[r2SCAN on HSE06 geometries] HfO2 [Pca21], F on O's site next to La on Hf's site, charge +1, spin 1/2, on the O site with 3 Hf at a mean 2.10 Å, about C1 symmetry, nucleus: Hf with 7 O at 2.03 to 2.26 Å, 4.01 Å from the atom with the most spin (remark: a lower, rearranged state exists; the electron may be partly the host's own): Voronoi spin population of the atom = 0.007 electrons
[HSE06] HfZrO4 (HZO) [Pc, monoclinic], Hf-site W complexed with the H interstitial (W_Hf–H_i), polar orthorhombic phase, Hf and Zr in alternate (001) planes, charge -1, spin 1, about C1 symmetry, nucleus: Zr with 7 O at 2.04 to 2.26 Å, 3.41 Å from the atom with the most spin: Voronoi spin population of the atom = 0.006 electrons, local s-channel spin population (PAW-sphere projection) = 0.003 electrons, atomic d spin population ρ_d (PAW sphere) = 0.004 electrons
[PBEsol on HSE06 geometries] zincblende gallium phosphide [F-43m, cubic], Ga-site Ru (Ru_Ga), charge -1, spin 1, about C3v symmetry, nucleus: P with 1 Ru at 2.27 Å and 3 Ga at 2.36 to 2.37 Å, 2.27 Å from the atom with the most spin (remark: the ground state is unsure): Voronoi spin population of the atom = 0.044 electrons
[PBEsol on HSE06 geometries] ZrSiO4 (zirconium silicate) [I4_1/amd, tetragonal], O-site N complexed with Si-site P (N_O–P_Si), charge +1, spin 1/2, about Cs symmetry, nucleus: Si with 4 O at 1.62 to 1.63 Å, 3.55 Å from the atom with the most spin, mean of 2 alike: Voronoi spin population of the atom = 0.000 electrons
[r2SCAN on HSE06 geometries] zincblende SiGe [F-43m, cubic], Si-site B complexed with the F interstitial (B_Si–F_i), an ordered alloy, charge -1, spin 1/2, about C3v symmetry, nucleus: F with 1 B at 1.43 Å, part of the defect, 2.2 Å from the atom with the most spin (remark: this charge is never the stable one; probably depends on the cell's size): Voronoi spin population of the atom = 0.034 electrons
[HSE06] zincblende gallium arsenide, Ga-site Au (Au_Ga), charge +1, spin 3/2, about C3v symmetry, nucleus: As with 3 Ga at 2.45 to 2.46 Å and 1 Au at 2.52 Å, 2.52 Å from the atom with the most spin, mean of 3 alike (remark: the ground state is unsure): Voronoi spin population of the atom = 0.292 electrons, local s-channel spin population (PAW-sphere projection) = 0.005 electrons, site-projected net spin of p character (PAW sphere) = 0.158 electrons, atomic d spin population ρ_d (PAW sphere) = 0.002 electrons
[HSE06] zincblende silicon carbide, Si-site Mn (Mn_Si), 3C polytype, charge +1, spin 1, about Td symmetry, nucleus: Si with 4 C at 1.88 to 1.89 Å, 5.34 Å from the atom with the most spin, mean of 12 alike (remark: may be spin-contaminated): Voronoi spin population of the atom = 0.001 electrons
[DD-PBE0 on HSE06 geometries] cubic yttrium oxide, Y-site Si complexed with the H interstitial (Si_Y–H_i), charge +1, spin 1/2, on the Y site with 6 O at a mean 2.28 Å, about C1 symmetry, nucleus: Si with 3 O at 1.66 to 1.67 Å, part of the defect and with the most spin (remark: this charge is never the stable one): Voronoi spin population of the atom = 0.376 electrons
[r2SCAN on HSE06 geometries] rocksalt magnesium oxide, Mg-site Pb (Pb_Mg), charge +1, spin 1/2, about Oh symmetry, nucleus: Pb with 6 O at 2.24 Å, part of the defect and with the most spin: Voronoi spin population of the atom = 0.282 electrons
[DD-PBE0 on HSE06 geometries] hexagonal germanium dioxide, Ge-site Al complexed with Ge-site Hf (Al_Ge–Hf_Ge), charge 0, spin 1/2, about C1 symmetry, nucleus: Hf with 4 O at 1.91 to 2.03 Å, part of the defect, 2.03 Å from the atom with the most spin (remark: HSE06, which gave the structure, may spread the hole too far): Voronoi spin population of the atom = -0.005 electrons
[r2SCAN on HSE06 geometries] rutile tin dioxide, Sn-site Al complexed with Sn-site Zn (Al_Sn–Zn_Sn), charge -2, spin 1/2, about Cs symmetry, nucleus: Sn with 6 O at 1.99 to 2.12 Å, 3.67 Å from the atom with the most spin: Voronoi spin population of the atom = -0.001 electrons
[PBEsol on HSE06 geometries] Si2N2O (disilicon dinitride oxide) [Cmc2_1, orthorhombic], Si-site vanadium, charge -1, spin 1, about C1 symmetry, nucleus: Si with 1 O at 1.64 Å and 3 N at 1.67 to 1.74 Å, 3.0 Å from the atom with the most spin, mean of 2 alike: Voronoi spin population of the atom = 0.013 electrons
[PBEsol on HSE06 geometries] monoclinic zirconia [P2_1/c, monoclinic], O-site Cl complexed with Zr-site Si (Cl_O–Si_Zr), charge 0, spin 1/2, on the O site with 3 Zr at a mean 2.09 Å, about C1 symmetry, nucleus: Zr with 6 O at 2.11 to 2.30 Å and 1 Cl at 2.54 Å, with the most spin (remark: this charge is never the stable one): Voronoi spin population of the atom = 0.262 electrons
[HSE06] wurtzite AlN [P63mc], Si on Al's site next to Ti on Al's site, charge -1, spin 3/2, about C1 symmetry, nucleus: Ti with 4 N at 2.07 to 2.24 Å, part of the defect and with the most spin: Voronoi spin population of the atom = 1.866 electrons, local s-channel spin population (PAW-sphere projection) = 0.020 electrons, site-projected net spin of p character (PAW sphere) = 0.038 electrons, atomic d spin population ρ_d (PAW sphere) = 1.557 electrons
[r2SCAN on HSE06 geometries] diamond cubic silicon, substitutional S dopant complexed with a substitutional Te dopant (S_Si–Te_Si), charge +1, spin 1/2, about Cs symmetry, nucleus: Si with 4 Si at 2.35 to 2.37 Å, 5.87 Å from the atom with the most spin, mean of 2 alike (remark: probably depends on the cell's size; sensitive to the k-mesh): Voronoi spin population of the atom = 0.009 electrons
[HSE06] beta-Si3N4 [P63/m], Mg on Si's site next to Ti on Si's site, charge -1, spin 1/2, about C1 symmetry, nucleus: Ti with 4 N at 1.77 to 1.91 Å, part of the defect, 4.59 Å from the atom with the most spin: Voronoi spin population of the atom = -0.001 electrons, atomic d spin population ρ_d (PAW sphere) = -0.001 electrons
[PBEsol on HSE06 geometries] diamond-cubic Ge [Fd-3m], Cd on Ge's site, at the measured lattice, charge -1, spin 1/2, about Cs symmetry, nucleus: Ge with 4 Ge at 2.44 to 2.45 Å, 3.92 Å from the atom with the most spin (remark: probably depends on the cell's size; sensitive to the k-mesh): Voronoi spin population of the atom = 0.020 electrons
[r2SCAN on HSE06 geometries] hexagonal La2O3 [P-3m1], F on O's site next to Zr on La's site, charge -1, spin 1/2, on the O site with 6 La at a mean 2.73 Å, about C1 symmetry, nucleus: La with 7 O at 2.31 to 2.78 Å, 6.68 Å from the atom with the most spin (remark: the cell is far too small for this state): Voronoi spin population of the atom = 0.005 electrons
[DD-PBE0 on HSE06 geometries] bixbyite indium oxide, In-site W complexed with a missing In atom (W_In–v_In), charge +1, spin 1/2, on the In site with 6 O at a mean 2.18 Å and the In site with 6 O at a mean 2.19 Å, about C1 symmetry, nucleus: W with 6 O at 1.78 to 2.15 Å, part of the defect, 5.44 Å from the atom with the most spin (remark: this charge is never the stable one): Voronoi spin population of the atom = 0.000 electrons
[DD-PBE0 on HSE06 geometries] monoclinic gallium oxide, Ga-site Fe complexed with Ga-site Zn (Fe_Ga–Zn_Ga), charge +1, spin 3/2, on the Ga site with 4 O at a mean 1.84 Å and the Ga site with 6 O at a mean 2.00 Å, about C1 symmetry, nucleus: Ga with 6 O at 1.91 to 2.16 Å, 3.09 Å from the atom with the most spin (remark: the ground state is unsure): Voronoi spin population of the atom = 0.006 electrons
[r2SCAN on HSE06 geometries] c-boron nitride, B-site vanadium, charge -1, spin 3/2, about C3v symmetry, nucleus: V with 4 N at 1.85 to 1.86 Å, part of the defect and with the most spin: Voronoi spin population of the atom = 2.127 electrons
[PBEsol on HSE06 geometries] wurtzite gallium nitride, Ga-site Al complexed with Ga-site Zn (Al_Ga–Zn_Ga), charge 0, spin 1/2, about C1 symmetry, nucleus: Ga with 4 N at 1.95 Å, 5.04 Å from the atom with the most spin: Voronoi spin population of the atom = 0.003 electrons
[r2SCAN on HSE06 geometries] α-alumina [R-3c, rhombohedral], Al-site Mg complexed with Al-site Zn (Mg_Al–Zn_Al), charge 0, spin 1, about C1 symmetry, nucleus: O with 3 Al at 1.86 to 1.95 Å and 1 Zn at 2.07 Å, 2.55 Å from the atom with the most spin: Voronoi spin population of the atom = 0.171 electrons
[HSE06] HfSiO4 [I41/amd], Si on Hf's site next to Ti on Hf's site, charge +1, spin 1/2, about C1 symmetry, nucleus: Si with 5 O at 1.72 to 1.85 Å and 1 Si at 2.53 Å, part of the defect, 3.05 Å from the atom with the most spin: Voronoi spin population of the atom = -0.002 electrons, site-projected net spin of p character (PAW sphere) = -0.001 electrons